Simulation summary

According to r2SCAN, orthorhombic IrSn₃ (Cmce, #64) has a B0 of 99 GPa.

At the HSE06 level, monoclinic Ti₂B₂O₇ (C2/c, #15) shows a theoretical bandgap energy of 3.84 eV.

According to r2SCAN, trigonal K₃Zr₈O₈N₄ (P3̄m1, #164) has a volume per atom of 14.1 Å^3/atom.

At the r2SCAN level, rhombohedral Hf₃C₂Bi₂ (R3̄m, #166) shows a magnetic moment of 0.00 μB/atom.

At the r2SCAN level, the Hᵢ defect in tetragonal TaWN (P4/nmm, #129) shows a binding energy for single-H insertion of -0.68 eV, an effective volume of one added hydrogen atom of 2.0 Å^3 and a change in total magnetization of the cell upon insertion of one H atom of 0.00 Bohr magnetons.

According to r2SCAN+rVV10, orthorhombic BiAlS₃ (Ama2, #40) has a volume per atom of 25.6 Å^3/atom.

At the r2SCAN+rVV10 level, the tetragonal Li₁₂InAl₃Sb₈ (110) surface (P4̄, #81) shows a surface energy σ of 0.60 J m-2.

According to r2SCAN, tetragonal Sr₅In₃ (I4/mcm, #140) has a ΔEf of -0.45 eV/atom.

According to r2SCAN, Ni2IrPt (R-3m) has a mass density of 16.07 g cm⁻³, a cohesive energy per atom of 5.53 eV/atom and an electronic DOS g(EF) of 0.896 per eV per atom.

At the r2SCAN+rVV10 level, rhombohedral NaAlSnP₂ (R3m, #160) shows a B0 of 46 GPa.

At the r2SCAN+rVV10 level, the orthorhombic B₅AsP₄ (310) surface (C222₁, #20) shows a surface energy σ of 2.42 J m-2.

At the r2SCAN+rVV10 level, cubic In₄SiTe₄ (Pa3̄, #205) shows a volume per atom of 32.0 Å^3/atom.

At the r2SCAN level, the trigonal Li₃Ru₂IrAl₆ (101̄4) surface (P3̄m1, #164) shows an E_vac − EF of 4.04 eV.

At the r2SCAN+rVV10 level, TlGa3(BO3)4 (R-3c) shows a mass density of 5.84 g cm⁻³, a decomposition energy (negative if stable) of 38 meV per atom and a cohesive energy per atom of 5.75 eV/atom.

According to r2SCAN+rVV10, tetragonal Rb₂Mg₁₇Te₁₈ (P4̄m2, #115) has a B0 of 36 GPa.

According to r2SCAN+rVV10, Be8Hf9Te8 (P-3m1) has a theoretical bandgap energy of 0.00 eV.